Simulation summary

I adatom on Si-terminated NbSi2(10-12) at an Si precoverage of 9.8 nm⁻², 1.53 nm² surface supercell; r2SCAN+rVV10//rev-vdW-DF2 (remark: the same calculation in rev-vdW-DF2 missed its lab check on clean surfaces); chemisorption or physisorption energy (negative if bound): -2.71 eV; coverage-induced change in adsorption energy from the clean surface (positive if weaker): 0.18 eV
EtSH adsorbed on AlN(0001), with three F for every four top Al atoms, coverage 1.00 × 10¹⁴ cm⁻², molecular state; rev-vdW-DF2//r2SCAN+rVV10 (remark: not checked against measurements; the slab has an unscreened polarization field; a bond of the surface opens); E_slab+ads − E_slab − E_ads,free: -1.75 eV
Ru(EtCp)2 adsorbed on fluorinated rutile SnO2(110), with 4.7 terminal F and 4.7 bridging F per nm², coverage 0.78 per nm², intact; rev-vdW-DF2//r2SCAN+rVV10 (remark: not checked against measurements; the gap nearly closes, so it's sensitive to the cell and method; depends on the slab's thickness); E_slab+ads − E_slab − E_ads,free: -1.91 eV
Ru(CO)5 on NH-precovered Ru(0001) (7.5 NH/nm²), 1.59 nm² surface supercell; r2SCAN+rVV10//rev-vdW-DF2 (remark: the same calculation in rev-vdW-DF2 missed its lab check on clean surfaces; a ligand is bound by another atom than usual; an adsorbed state may be short-lived; it may split as it lands; the layer has a lower arrangement that the search missed); chemisorption or physisorption energy (negative if bound): -5.00 eV; coverage-induced change in adsorption energy from the clean surface (positive if weaker): 0.32 eV
PF3 adsorbed on the Rh (100) facet; optB88-vdW//rev-vdW-DF2 (remark: the same calculation in rev-vdW-DF2 missed its lab check); chemisorption or physisorption energy (negative if bound): -1.85 eV; energy of formation from HF(g), PH3(g) and H2(g): -3.39 eV
adsorbed CH3OH on ZrSi2(021) (axes c < a < b) with Si termination; optB88-vdW//rev-vdW-DF2 (remark: the same calculation in rev-vdW-DF2 missed its lab check); chemisorption or physisorption energy (negative if bound): -0.77 eV; energy of formation from CH4(g), H2O(g) and H2(g): 0.38 eV
SiH2I2 on the bare (0001) facet of hexagonal La2O3, coverage 0.83 × 10¹⁴ cm⁻², molecular state; HSE06-D3//r2SCAN+rVV10 (remark: not checked against measurements; at best metastable, as a reacted form is lower in r2SCAN+rVV10); E_slab+ads − E_slab − E_ads,free: -1.92 eV
SiMe3(NMe2) adsorbed on amorphous Si3N4 with 4.3 F and 4.3 NH per nm², coverage 0.86 × 10¹⁴ cm⁻², molecular state; rev-vdW-DF2//r2SCAN+rVV10 (remark: not checked against measurements; one small patch, and a learned potential made the glass; the surface is metastable, as it has a lower form); E_slab+ads − E_slab − E_ads,free: -0.70 eV
Ti(OiPr)4 adsorbed on fluorinated rutile TiO2(110), with 5.2 terminal F and 5.2 bridging F per nm², coverage 0.65 per nm², intact; r2SCAN+rVV10 (remark: not checked against measurements; partly dissociated, with a bond stretched by over 18%; depends on the slab's thickness; the surface is metastable, as it has a lower form; at best metastable, as a reacted form is lower in r2SCAN+rVV10); E_slab+ads − E_slab − E_ads,free: -1.01 eV
AsH3 adsorbed on aminated monoclinic HfO2(001), with 3.8 bridging NH2 and 3.8 bridging OH per nm², coverage 0.95 per nm², intact; HSE06-D3//r2SCAN+rVV10 (remark: not checked against measurements; the surface is metastable, as it has a lower form); E_slab+ads − E_slab − E_ads,free: -0.56 eV
adsorbed MoO2I2 on Mo(321) with preadsorbed B at 16.2 atoms/nm², 1.11 nm² surface supercell; rev-vdW-DF2 (remark: this method missed its lab check on clean surfaces; it may split as it lands; the search may have missed a lower arrangement of the layer); chemisorption or physisorption energy (negative if bound): -3.73 eV
Ti(OiPr)4 adsorbed on Si0.5Ge0.5(100)-(2×1), with one Cl on each dimer atom, coverage 0.41 × 10¹⁴ cm⁻², molecular state; rev-vdW-DF2//r2SCAN+rVV10 (remark: not checked against measurements; one random arrangement of the alloy; at best metastable, as a reacted form is lower in r2SCAN+rVV10); E_slab+ads − E_slab − E_ads,free: -0.69 eV